Computed values

formula  space group  system  functional  remark  result
AlSc  Pm-3m, no. 221  free-standing 1.36 nm diameter [110] nanowire, 36-atom Al18Sc18 repeat unit, axial transport at 300 K  PBEsol on rescaled r2SCAN geometries  not checked against measurements; functionals differ widely on its moments  ballistic conductance 3.72 G₀; ballistic conductance per cross-sectional area 0.202 ×10¹⁵ S/m²; ratio to the bulk's ballistic conductance per area 0.531; ratio to the bulk's conductivity (at the same constant relaxation time) 0.181; share of the ballistic conductance in the majority spin channel 54 %
Al3Pd2  P-3m1, no. 164  free-standing 0.76 nm diameter [2-1-10] nanowire, 12-atom Al7Pd5 repeat unit, axial transport at 300 K  RPBE on rescaled r2SCAN geometries  not checked against measurements; partly reconstructed from the ideal cut  ballistic conductance 3.32 G₀; ballistic conductance per cross-sectional area 0.553 ×10¹⁵ S/m²; ratio to the bulk's ballistic conductance per area 1.01; ratio to the bulk's conductivity (at the same constant relaxation time) 0.566